Calculated properties

orthorhombic WTiS4 (Imma, no. 74) was studied in GFN1-xTB (tight binding), where its density of states within about 0.4 eV of the Fermi level equals 0.999 states/eV per atom.

monoclinic Sn2GeSiO8 (P2/m, no. 10) ((001) in-plane biaxial strain of -1%) was studied in DFT-PBEsol, where its lowest optical phonon at the zone centre (negative if imaginary) equals 124.8 cm⁻¹, its mean electronic relative permittivity equals 4.285 and its long-wavelength refractive index (mean over directions) equals 2.070.

orthorhombic FeRhNi2 (Pmm2, no. 25) (constrained to the FeCoNi2 lattice) was studied in DFT-PBE, where its density of states within about 0.2 eV of the Fermi level equals 0.895 states/eV per atom, its spin polarisation near the Fermi level equals -7.14 % and its largest spin moment on one atom equals 2.844 μB.

1T-CrSe2 (+3% uniaxial strain parallel to [11-20]) was studied in rVV10, where its volume equals 21 Å³ per atom.